Ta$_{4}$C$_{2}$N (R-3m) was studied in r2SCAN meta-GGA, where its ΔE$_{f}$ equals -0.82 eV atom⁻¹.

Within r2SCAN meta-GGA, CeCm4N5 (R-3m) is found to have a density of states at the Fermi level of 0.20 per eV per atom.